Simulation summary

methylated amorphous SiO2 (a model of SiOCH), with 2.8 Si-CH3 and 1.4 OH per nm², tricarbonyl(2,3-dimethylbutadiene)ruthenium adsorbed on a full inhibitor layer of (dimethylamino)trimethylsilane (bound by SiMe3(NMe2) + H* → SiC3H9* + C2H7N; 0.7 per nm²), 1.45 nm² cell by transition-state theory on optB88-vdW//r²SCAN+rVV10 (remark: not checked against measurements; one patch of a glass that a learned potential made; the slab may have a lower form; with estimated vibrations) => log10 k_des (k_des in s⁻¹) for desorption of the intact molecule at 150 °C 10.3, log10 k_des (k_des in s⁻¹) for desorption of the intact molecule at 250 °C 11.9, log10 k_des (k_des in s⁻¹) for desorption of the intact molecule at 350 °C 12.9